Simulation summary

According to DD-PBE0 on HSE06 geometries, Se<sub>O</sub> in monoclinic zirconium dioxide (charge -1, spin 1/2, on the O site with 3 Zr at a mean 2.09 Å, about C1 symmetry, nucleus: Zr with 7 O at 2.06 to 2.31 Å, 5.59 Å from the atom with the most spin) (remark: hardly checked against measurements for such a metal; the orbital term is left out, and may be large; the isotropic part lacks core polarization) has a ⁹¹Zr anisotropic hyperfine coupling constant b (A∥ = a + 2b) of 0.29 MHz.